Calculated properties

Q: What does DFT (r2SCAN) give for an In atom (bonded to 5 O at 2.05 to 2.26 Å) in amorphous In-Ga-Zn-O (In:Ga:Zn = 1:1:2) (quenched sample no. 2, free of defects) (remark: such values missed their lab check, which had only other elements; a learned potential made the glass)?
A: The quadrupole coupling C_Q of ¹¹⁵In is 121 MHz and the field-gradient asymmetry η is 0.09.

Task: estimate the DFT (r2SCAN) result for an In atom (bonded to 5 O and 1 H; to 6 O without the defect; 2.18 Å from the defect) at an O vacancy holding two H (charge +2; as one H on metal and a hydroxyl; the missing O was bonded to 3 In and 1 Zn; nearest metals In at 2.0 Å, In at 2.3 Å, In at 2.4 Å, Zn at 2.4 Å and Zn at 3.0 Å) in amorphous InGaZnO4 (remark: such values missed their lab check, which had only other elements; a learned potential made the glass).
Answer: quadrupole coupling C_Q of ¹¹⁵In 201 MHz and field-gradient asymmetry η 0.69

Q: What does LAK on r²SCAN geometries give for an In atom (bonded to 5 O; to 6 O without the defect; 3.09 Å from the defect) at an O vacancy holding two H (charge 0; as two H on metals; the missing O was bonded to 2 In and 2 Ga; nearest metals Ga at 1.7 Å, Ga at 2.2 Å, In at 2.4 Å, In at 2.4 Å and Zn at 3.6 Å) in amorphous In-Ga-Zn-O (In:Ga:Zn = 4:2:3) (remark: such values missed their lab check, which had only other elements; a learned potential made the glass)?
A: The quadrupole coupling C_Q of ¹¹⁵In is -182 MHz.

Q: What does LAK on r²SCAN geometries give for an In atom (bonded to 5 O; 3.46 Å from the defect) at interstitial H (charge -1; as H on metal; nearest metals Zn at 1.6 Å, Ga at 2.2 Å, Zn at 2.7 Å, Ga at 2.9 Å and In at 3.0 Å) in amorphous In-Ga-Zn-O (In:Ga:Zn = 1:3:2) (remark: such values missed their lab check, which had only other elements; a learned potential made the glass; usually not the lowest form at this charge)?
A: The quadrupole coupling C_Q of ¹¹⁵In is -291 MHz.